Simulation summary

When C2/m Ni3Sn4(001) on Fm-3m Au(100) is calculated with r2SCAN+rVV10, the ideal work of separation is 2.41 J/m², the shortest distance across the interface is 2.69 angstrom and the contact potential difference (CPD) is -0.809 eV. When In(001) (I4/mmm) on top of HfC(100) (Fm-3m) is calculated with r2SCAN+rVV10, the ideal work of separation is 1.60 J/m², the shortest distance across the interface is 2.37 angstrom and the contact potential difference (CPD) is -0.248 eV. When Fm-3m VN(100) on R-3m KNdTe2(10-11) is calculated with r2SCAN+rVV10 (remark: this method failed a lab check: work of separation), the ideal work of separation is 0.382 J/m². We ran r2SCAN+rVV10 on ZrC(100) (Fm-3m) on top of La₂SiO₅(10-1) (P2₁/c) and found that its shortest distance across the interface is 2.17 angstrom and its interface dipole potential is 0.739 eV. We ran r2SCAN+rVV10 on P63/mmc Ti3Al(0001) on P63/mmc Zr(0001) and found that its ideal work of separation is 3.92 J/m², its shortest distance across the interface is 2.80 angstrom and its contact potential difference (CPD) is 0.0206 eV. We ran r2SCAN+rVV10 on R-3m LiCoO2(10-14) on F-43m GaAs(100) and found that its ideal work of separation is 1.09 J/m², its shortest distance across the interface is 1.93 angstrom and its interface dipole potential is -0.646 eV. We ran r2SCAN+rVV10 on Im-3m Ta(110) on Pnma LaRhO3(001) and found that its shortest distance across the interface is 2.02 angstrom and its interface dipole potential is 0.384 eV. We ran r2SCAN+rVV10 on Cs₂HgO₂(001) (I4/mmm) on top of MoSe₂(0001) (P6₃/mmc) and found that its ideal work of separation is 0.239 J/m², its shortest distance across the interface is 3.67 angstrom and its interface dipole potential is -1.57 eV. We ran r2SCAN on hcp Zn(0001) surface (space group P6₃/mmc) and found that its surface energy is 0.4 J/m². Experimentally, the (0001) surface of Zn (P63/mmc) has a surface energy of 0.575 J/m² (hcp, single crystal, (0001) face, cleavage). We ran r2SCAN+rVV10 with HSE06 band edges on Ca₂ZnN₂(110) (I4/mmm) deposited on GaN(10-10) (P6₃mc) and found that its valence band offset E_v(film) − E_v(substrate) is 0.130 eV and its conduction band offset E_c(film) − E_c(substrate) is -1.47 eV. We ran r2SCAN on Hf₂CN (space group P4/mmm) and found that its G-modulus is 205 GPa and its Young's modulus E is 490 GPa. When Cmcm Nb2B3(010) on P63mc CdSe(11-20) is calculated with r2SCAN+rVV10 with HSE06 band edges (remark: this method failed a lab check: a barrier's change between two metals on one substrate), the n-type Schottky barrier is -0.108 eV and the p-type Schottky barrier is 1.57 eV.